Calculated properties

## loss of one H atom from adsorbed HCOOH to the Mo(110) surface, leaving COOH* and H*, at a bromine precoverage of 5.3 atoms per nm², 1.12 nm² surface supercell
RPBE//rev-vdW-DF2 results
remark: the barrier may be too high, as the path starts above the reactants' lowest state; the layer rearranges into a higher form than its reference, and a lower one may exist; any barrier to entering the layer is left out
E_a,app (from the gas-phase reactant): 0.44 eV

## the reaction Ru(acac)2(CO)2* → Ru(acac)2(CO)* + CO* on Ru(0001) precovered with 5.7 NH per nm², 1.59 nm² cell, acac: acetylacetonate
rev-vdW-DF2 results
remark: this method missed its lab check on clean surfaces' barriers; any barrier to entering the layer is left out
E_a,app (from the gas-phase reactant): -2.07 eV